Simulation summary

compound & space group & method & compression modulus [GPa] \\
\hline
NaInGeSe4 & I222 & r2SCAN+rVV10 & 21 \\